{"compound": "alpha-alumina", "system": "vacancy–silicon complex (VO–SiAl), charge -2, spin 1/2, about C1 symmetry, nucleus: O with 3 Al at 1.78 to 1.85 Å, 2.37 Å from the atom with the most spin", "method": "PBEsol on HSE06 geometries", "Fermi contact hyperfine coupling a_iso of ¹⁷O [MHz]": -77.3, "anisotropic part b of the ¹⁷O hyperfine interaction (A∥ = a_iso + 2b) [MHz]": -10.7, "atomic spin population (Voronoi partitioning) [electrons]": 0.083}
{"compound": "the reaction Al(CH3CH(CH2)CH3)(Me-amd)* → Al(CH3CH(CH2)CH3)* + Me-amd* on Al/Rh-terminated RhAl(110)", "system": "Me-amd: N,N'-dimethylacetamidinate", "method": "harmonic transition-state theory on r2SCAN+rVV10//rev-vdW-DF2", "remark": "the same calculation in rev-vdW-DF2 missed its lab check on barriers; DFT didn't follow the whole path", "log10 of the forward rate coefficient in s⁻¹ at 200 °C": 7.2, "log10 of the forward rate coefficient in s⁻¹ at 300 °C": 8.1, "log10 of the forward rate coefficient in s⁻¹ at 400 °C": 8.8, "log10 k_b (s⁻¹ per site, unit coverages) at 300 °C": 9.9}
{"compound": "amorphous InGaZnO4 of low density (5.53 g/cm³)", "system": "O atom (bonded to 1 In and 2 Ga; 3.33 Å from the defect) at an O vacancy holding one H (charge -1; as H on metal; the missing O was bonded to 2 In, 1 Ga and 1 Zn; nearest metals Zn at 1.9 Å, Ga at 2.0 Å, In at 2.6 Å, In at 2.8 Å and Ga at 3.2 Å)", "method": "r²SCAN", "remark": "such values missed their lab check; a learned potential made the glass; metals trap two of the electrons, and in HSE06 such forms are almost never as stable as charge +1", "nuclear quadrupole coupling constant C_Q of ¹⁷O [MHz]": 4.78, "asymmetry η_Q of the quadrupole coupling tensor": 0.81}
{"compound": "one Hf atom on free-standing monolayer h-BN with a four-atom hole (one N and its three neighbours) whose 6 rim atoms each carry one H", "system": "where it lands", "method": "r2SCAN+rVV10", "Bader charge of Hf [e]": 0.39, "m_Hirshfeld(Hf) [μ_B]": 1.30, "total magnetic moment [μ_B]": 2, "closest Hf–N distance [Å]": 2.46, "closest Hf–B distance [Å]": 2.53}
{"compound": "β-silicon nitride", "system": "substitutional titanium on the silicon site (TiSi), charge -1, spin 1/2, about Cs symmetry, nucleus: Si with 4 N at 1.68 to 1.76 Å, 3.0 Å from the atom with the most spin, mean of 2 alike", "method": "HSE", "remark": "the isotropic part lacks core polarization", "smallest-magnitude principal value of the ²⁹Si hyperfine tensor [MHz]": -15.3, "intermediate-magnitude principal value of the ²⁹Si hyperfine tensor [MHz]": -16.4, "largest-magnitude principal component of A(²⁹Si) [MHz]": -17.3}
{"compound": "reaction Al(MeCp)I2* → Al(MeCp)I* + I* on Al/Sc-terminated Al3Sc(111)", "method": "harmonic transition-state theory on r2SCAN+rVV10//rev-vdW-DF2", "remark": "the same calculation in rev-vdW-DF2 missed its lab check on barriers; an adsorbate has partly split", "log10 k_b (s⁻¹ per site, unit coverages) at 300 °C": 9.9}
{"compound": "reaction Ru(acac)3(g) + 33/17 BH3(g) → Ru(s) + 33/17 BH2OC(CH3)(CHC(CH3)(O))(g) + 15/17 CH3CHO(g) + 1.456 C2H4(g) + 0.6176 CO2(g)", "system": "acac: acetylacetonate", "method": "ωB97M-V with measured sublimation enthalpies", "remark": "this method missed its lab check", "ΔH_rxn(298 K) [eV]": -3.59}
{"compound": "D011 Al3Ni", "method": "LAK", "remark": "not checked against measurements", "spin-summed Fermi surface area [Å⁻²]": 19.8, "average Fermi velocity [×10⁵ m/s]": 7.55, "N(E_F) [states/(eV atom)]": 0.269}
{"compound": "gaseous Nb(OH)3⁻", "system": "doublet, anion of: trihydroxoniobium", "method": "ωB97M-V//ωB97X-D3(BJ)", "electronic energy of the S = 3/2 state relative to the S = 1/2 state [eV]": 0.16}
{"compound": "AlH3Cl(ads) → AlH3(ads) + Cl(ads) on the W(110) surface", "method": "rev-vdW-DF2", "breaking Al-Cl bond distance at the TS [Å]": 2.73, "ν‡ (magnitude of the imaginary frequency, fixed slab) [1/cm]": 104, "net Bader charge of the adsorbate at the transition state [e]": -0.59, "zero-point energy contribution to the forward activation barrier [eV]": -0.03}
{"compound": "w-aluminum nitride", "system": "nitrogen-site vacancy (VN), charge +2, spin 1/2, about C3v symmetry, nucleus: Al with 3 N at 1.82 Å, 3.66 Å from the atom with the most spin", "method": "PBEsol on HSE06 geometries", "remark": "the isotropic part lacks core polarization", "²⁷Al Fermi contact coupling A_iso [MHz]": -2.31, "²⁷Al anisotropic hyperfine constant b (A∥ = a + 2b) [MHz]": 2.74}
{"compound": "bulk MgCl2", "space_group": "R-3m", "system": "etch reaction MgCl2(s) + 2 CH4(g) → Mg(CH3)2(g) + 2 HCl(g)", "method": "rev-vdW-DF2//r2SCAN+rVV10", "remark": "only r2SCAN+rVV10 has a lab check's verdict", "overall energy of reaction per atom etched [eV]": 6.81}
{"compound": "a parallel bilayer of PtS2 on GaS with its upper layer shifted 5/6 of the cell's long diagonal from AbbA AbC stacking", "system": "sites lettered from the bottom, anions in capitals, strained to a common lattice, AbbA BcA is at 1/3", "method": "r2SCAN+rVV10", "remark": "not checked against measurements", "ΔE relative to the AbbA BcA configuration [meV per unit cell]": 49.65, "vdW gap d_vdW (atomic plane to atomic plane) [Å]": 3.485, "ΔV (top vacuum − bottom vacuum) [mV]": -74.3}
{"compound": "amorphous Ga-Zn oxide (Ga:Zn = 1:1)", "system": "Ga atom (bonded to 4 O; 3.63 Å from the defect) at interstitial H (charge -1; as H on metal; nearest metals Zn at 1.6 Å, Zn at 1.9 Å, Ga at 2.2 Å, Ga at 3.0 Å and Ga at 3.1 Å)", "method": "r²SCAN", "remark": "not checked against measurements; a learned potential made the glass; usually not the lowest form at this charge; without the cell's charged background, about 0.2 eV higher per unit of positive charge; with the core hole its sign may differ", "initial-state Ga 1s core-level binding energy shift relative to the Ga average in the defect-free film [eV]": 0.04, "initial-state chemical shift of the Ga 1s XPS binding energy from the same atom's defect-free value [eV]": -0.03}
{"compound": "dehydrated amorphous SiO2 with 1.4 free OH groups per nm² and strained, exposed Si atoms", "system": "RuO4 adsorbed, simulation cell cross-section 1.45 nm²", "method": "r2SCAN+rVV10", "remark": "one patch of a glass that a learned potential made; the slab has a lower form", "Δμ per cell on adsorption (positive for positive end outward) [e Å]": 0.26, "zero-point energy (ZPE) contribution to the adsorption energy [eV]": 0.03, "harmonic-limit adsorption entropy at 250 °C, 1 bar [J/(mol K)]": -167}
{"compound": "CO(OH)2(g) dissociating to HOCO(g) and OH(g)", "system": "parent molecule: carbonic acid", "method": "PBE0-D3(BJ)//ωB97X-D3(BJ)", "remark": "not checked against measurements", "bond dissociation energy at 0 K [eV]": 4.74}
{"compound": "second intermediate in the aqueous cleavage of the Si-N bond of Si(OH)3-NH2 (a cluster model of silicon nitride) by F⁻", "system": "2 further explicit waters, etchant at 1 mol/L, associative path; at this point: adduct", "method": "B3LYP-D4/C-PCM", "distance between the central Si and the leaving N [Å]": 1.971, "internuclear separation R(Si–F) of the new bond [Å]": 1.723, "angle subtended at the central atom by the added group and the leaving group [degrees]": 174}
{"compound": "gaseous Sr(OH)2", "system": "name: dihydroxostrontium", "method": "binary-encounter-Bethe (BEB) theory on Hartree-Fock orbitals with an ωB97M-V threshold", "remark": "not checked against measurements", "electron-impact TICS at 10 eV [Å²]": 0.118, "electron-impact TICS at 12 eV [Å²]": 0.730, "electron-impact TICS at 15 eV [Å²]": 1.81, "electron-impact TICS at 20 eV [Å²]": 3.53, "electron-impact TICS at 30 eV [Å²]": 5.67, "electron-impact TICS at 50 eV [Å²]": 7.40}
{"compound": "e + BFCl2 → F + BCl2+ + 2e (dissociative ionization, gas phase)", "method": "r2SCAN-D4//ωB97X-D3(BJ)", "remark": "not checked against measurements", "reaction threshold energy from thermochemistry at 0 K [eV]": 14.40}
{"compound": "CHCNH2(ads) → CCNH2(ads) + H(ads) on the Co(0001) surface", "method": "harmonic transition-state theory on r2SCAN+rVV10//rev-vdW-DF2", "remark": "the same calculation in rev-vdW-DF2 missed its lab check on barriers", "log10 of the forward rate coefficient in s⁻¹ at 200 °C": 2.4, "log10 of the forward rate coefficient in s⁻¹ at 300 °C": 4.4, "log10 of the forward rate coefficient in s⁻¹ at 400 °C": 5.8, "log10 k_b (s⁻¹ per site, unit coverages) at 300 °C": 6.6, "log10 of the reactive sticking probability at 300 °C": 0.0}
{"compound": "Si2N2O in the amorphous state", "system": "reaction Si-N + HF → Si-F + H-N of one molecule with one Si-N bond, final state, one site selected for a low TS, site geometry: d(Si–N) = 1.63 Å, ∠Si–N–Si = 126°, neighbors: 3 N + 1 O (attacked Si), 2 Si (leaving N)", "method": "r2SCAN+rVV10", "remark": "a learned potential made the glass; the molecule splits at another bond first; the attacked bond doesn't fully break", "d(Si–N) between the attacked and leaving atoms [Å]": 1.72, "Si–F distance (attacked atom to the molecule's F) [Å]": 1.76, "distance between the attacking molecule's fluorine and the transferring hydrogen [Å]": 3.35, "distance of the transferred hydrogen atom from the leaving nitrogen atom [Å]": 1.01}
{"compound": "epitaxial Al film lattice-matched in plane to single-layer WS2", "system": "θ = 1 ML", "method": "r2SCAN+rVV10", "Φ [eV]": 3.67, "shortest distance between the first layer and substrate S atoms [Å]": 2.56, "Bader charge per atom in the first layer [e]": 0.30, "abs(μ_spin) per atom (Hirshfeld, top layer) [μ_B]": 0.00}
{"compound": "amorphous In-Ga-Zn oxide (In:Ga:Zn = 3:1:2)", "system": "O atom (neighbours In at 2.08 Å (which has 5 O), In at 2.11 Å (4 O), In at 2.15 Å (5 O); 2.4 Å from the defect) at an O vacancy (charge 0; the missing O was bonded to 4 In; nearest metals In at 1.7 Å, In at 2.1 Å, In at 2.2 Å, In at 2.4 Å and Ga at 3.4 Å)", "method": "LAK ΔSCF on r2SCAN geometries", "remark": "not checked against measurements; a learned potential made the glass; includes a lasting rearrangement of the glass", "ΔBE(O 1s) relative to the O mean in the defect-free film [eV]": -0.56}
{"compound": "amorphous In-Ga-Zn-O (In:Ga:Zn = 3:1:1)", "system": "Ga atom (bonded to 4 O; 3.24 Å from the defect) at interstitial H (charge +1; as a hydroxyl; nearest metals In at 2.6 Å, In at 2.6 Å, In at 3.0 Å, Ga at 3.2 Å and In at 3.8 Å)", "method": "LAK on r2SCAN geometries", "remark": "such values missed their lab check; a learned potential made the glass", "NQCC C_Q for Ga-71 [MHz]": 11.9}
{"compound": "amorphous In-Ga-Zn-O (In:Ga:Zn = 5:1:6)", "system": "Zn atom (bonded to 4 O; 3.78 Å from the defect) at interstitial H (charge +1; as a hydroxyl; nearest metals Zn at 2.4 Å, Zn at 2.5 Å, In at 2.5 Å, Zn at 2.5 Å and Ga at 2.6 Å)", "method": "LAK on r2SCAN geometries", "remark": "such values missed their lab check; a learned potential made the glass", "⁶⁷Zn quadrupolar coupling constant C_Q [MHz]": -16.9}
{"compound": "single Ga atom on freestanding pristine monolayer MoTe2 in the 1H phase", "system": "as adsorbed", "method": "r2SCAN+rVV10", "Bader charge of Ga [e]": 0.45, "m_Hirshfeld(Ga) [μ_B]": 0.00, "total magnetic moment [μ_B]": 1, "closest Ga–Te distance [Å]": 2.87}
{"compound": "the gas-phase dissociation TeO2 → TeO + O", "method": "CCSD(T)//ωB97X-D3(BJ)", "remark": "not checked against measurements", "bond dissociation energy at 0 K [eV]": 3.91}
{"compound": "amorphous Ga2O3", "system": "Ga atom (bonded to 5 O; to 4 O without the defect; 3.75 Å from the defect) at interstitial H (charge +1; as a hydroxyl; nearest metals Ga at 2.4 Å, Ga at 2.5 Å, Ga at 2.5 Å, Ga at 2.7 Å and Ga at 2.8 Å)", "method": "r²SCAN", "remark": "not checked against measurements; a learned potential made the glass; without the cell's charged background, about 0.2 eV higher per unit of positive charge; with the core hole its sign may differ", "initial-state Ga 1s core-level binding energy shift relative to the Ga average in the defect-free film [eV]": 0.18, "initial-state chemical shift of the Ga 1s XPS binding energy from the same atom's defect-free value [eV]": -0.02}
{"compound": "surface reaction chain-C6(ads) → CCCCC(ads) + C(ads) on Mo(321)", "system": "chain-C6: a chain of bare carbon atoms", "method": "RPBE//rev-vdW-DF2", "barrier height from the adsorbed reactant to the transition state [eV]": 1.12}
{"compound": "wurtzite AlN containing 8.33 at.% gallium relative to total cations", "system": "unstressed, disorder represented by a single Al44Ga4N48 quasirandom cell", "method": "HSE", "static relative permittivity ε_r normal to c at constant strain": 7.85, "clamped static relative permittivity along the c axis": 9.21}
{"compound": "OH on NH2/H-terminated Si(100)-(2×1), one of each per dimer, with the NH2 groups all on one side of the dimer row", "system": "intact molecule, surface coverage 0.85 nm^-2", "method": "rev-vdW-DF2//r2SCAN+rVV10", "remark": "not checked against measurements; a bond of the surface opens", "E_ads (negative for stable adsorption) [eV]": -3.03}
{"compound": "surface-bound NiO(MeNC(Me)NMe) on Ni(111)", "system": "Me-amd: N,N'-dimethylacetamidinate", "method": "r2SCAN+rVV10//rev-vdW-DF2", "remark": "the same calculation in rev-vdW-DF2 missed its lab check", "ΔE_form, energy zero set by solid Ni and CH4, NH3, H2O and H2 gases [eV]": 4.06}